{"compound": "a-HfO2 with Pt(111) top and bottom electrodes", "system": "Hf atom (bonded to 7 O at 2.06 to 2.27 Å; 5.5 Å into the amorphous HfO2 from the electrode's outer plane) in a stack", "method": "r2SCAN meta-GGA", "remark": "one small model of the interface; the stack has a lower, rebuilt form", "ground-state QTAIM charge of Hf [e]": 2.73, "number of extra electrons on the core-ionised atom in bands within approximately 1 eV of the Fermi level": 0.01}
{"compound": "bare Mo(110)", "system": "reaction [C5H7O2]* + Hf(NMe2)4 → NMe2* + [C5H7O2]Hf(NMe2)3* (Hf(NMe2)4 = tetrakis(dimethylamido)hafnium) at a full inhibitor layer of acetylacetone (enol) (bound by Hacac → C5H7O2* + ½ H2; 3.3 per nm²), less one molecule per cell,, 1.54 nm² cell, gas at 10 Pa", "method": "transition-state theory on rev-vdW-DF2//r2SCAN+rVV10", "remark": "not checked against measurements; the product can fall back, so it assumes a further step that takes 1 s; the reference layer relaxed to a lower form; with estimated vibrations", "log10 of the net turnover frequency in s⁻¹ at 150 °C, neglecting competing reactions": -19.7, "log10 of the net turnover frequency in s⁻¹ at 250 °C, neglecting competing reactions": -19.6, "log10 of the net turnover frequency in s⁻¹ at 350 °C, neglecting competing reactions": -19.5}
{"compound": "hydrogen interstitial (H_i) in amorphous InGaZnO4", "system": "168-atom sample no. 5, Fermi level at the conduction band minimum, against ½H2", "method": "HISS", "remark": "a learned potential made the glass; the activation energy is too high, to judge by measurements; the highest saddle's energy is only estimated", "formation energy of the most stable site plus percolation barrier for migration, charge +1 [eV]": 0.79}
{"compound": "two-atom system of uncharged H and Pt in free space", "system": "lowest electronic state found, the interaction energy over the bare nuclei's repulsion", "method": "scalar-relativistic r2SCAN", "remark": "not checked against measurements", "screening function at an interatomic distance of 0.3 Å": 0.138, "screening function at an interatomic distance of 0.35 Å": 0.111, "screening function at an interatomic distance of 0.4 Å": 0.0897}
{"compound": "adsorbate-free Ru (0001) facet", "system": "C atom (bonded to 2 N, and to 3 Ru of the surface) of intact adsorbed 1,3-dimethylimidazol-2-ylidene, coverage 0.99 per nm²", "method": "RPBE ΔSCF on r2SCAN+rVV10 geometries", "remark": "its lab check passed, but had no case like this", "C 1s core-level binding energy (CLBE, Fermi-level reference, aligned to one measured peak) [eV]": 285.25}
{"compound": "adsorbed CHCHCHCC on the Si-terminated (111) surface of CoSi2 at a preadsorbed Si coverage of 16.1 atoms nm⁻²", "system": "1.12 nm² cell", "method": "rev-vdW-DF2", "d(C_ads–Si_surf), shortest [angstrom]": 1.82, "longest C-C bond length in the adsorbate [angstrom]": 1.49, "longest C-H bond length in the adsorbate [angstrom]": 1.10}
{"compound": "amorphous SiO2 with 4.1 OH per nm², carrying the product of O-H* + RuCpEt(CO)2 → O-Ru(C5H5)(CO)2* + C2H6", "system": "reaction Ru(C5H5)(CO)2* + H2 → RuH(CO)2* + CpH, 1.45 nm² cell, gas at 10 Pa", "method": "transition-state theory on optB88-vdW//r2SCAN+rVV10", "remark": "not checked against measurements; one patch of a glass that a learned potential made; the precursor's own reaction is doubtful; the slab has a lower form; with estimated vibrations", "log10 of the first-order rate constant for reaction of the adsorbed species, in s⁻¹, at 250 °C": -5.2}
{"compound": "SiH2Cl2 on the Si(100)-(2×1):Cl surface, one Cl on every dimer atom", "system": "coverage 0.85 per nm², intact", "method": "r2SCAN+rVV10", "minimum nonbonded Si(ads)···Cl(surf) distance [angstrom]": 3.71, "maximum change in Si–Cl bond length upon adsorption [angstrom]": 0.004, "maximum change in Si–H bond length upon adsorption [angstrom]": -0.001}
{"compound": "zero-bias MIM junction of FE Hf0.5Zr0.5O2(001) (Pca2_1) with Mo(110) on both sides", "system": "8 cation planes thick, ordered alloy, bcc Mo strained to fit the film, abrupt single-domain model, polarization counted from cubic fluorite, polarized from bottom to top, with one O vacancy between cation planes 5 and 6 from the bottom, on a site that is threefold in the bulk, one per 79 Å², neutral cell, planes counted from the interface that the polarization points away from", "method": "r2SCAN+rVV10", "remark": "not checked against measurements; the defect is spread over several sites", "layer-resolved defect-induced band shift vs. E_F (cation layer 7) [eV]": -0.45, "layer-resolved defect-induced band shift vs. E_F (cation layer 8) [eV]": -0.07}
{"compound": "zinc blende InAs", "space_group": "#216", "system": "Sr(In) defect, with the pure elements as reservoirs", "method": "rev-vdW-DF2 with HSE06 band edges", "remark": "not checked against measurements", "formation energy (E_F = E_g/2) [eV]": 0.08, "stable charge state q at midgap E_F [e]": 0.00}
{"compound": "amorphous HfO2 with 6.7 OH per nm²", "system": "reaction O-H* + HfCp(NMe2)3 → O-Hf(C5H5)(NMe2)2* + HNMe2 (HfCp(NMe2)3 = (cyclopentadienyl)tris(dimethylamido)hafnium) at a full inhibitor layer of methanesulfonic acid (bound by MeSO3H + OH* → CH3SO3* + H2O; 4.2 per nm²), 1.19 nm² cell", "method": "HSE06-D3(BJ)//r2SCAN+rVV10", "remark": "not checked against measurements; a product has no bond to the surface, and might desorb; a surface atom is drawn up, over an unknown barrier; one patch of a glass that a learned potential made", "ΔE_r for forming the adsorbed products from the non-interacting reactants [eV]": 0.35, "E(separated products) − E(separated reactants) [eV]": 0.26}
{"compound": "the gas-phase dissociative ionization e⁻ + YCl3(AsH3) → YCl2(AsH3) + Cl⁺ + 2 e⁻", "method": "CCSD(T)//ωB97X-D3(BJ)", "remark": "not checked against measurements", "0 K thermochemical threshold energy [eV]": 18.61}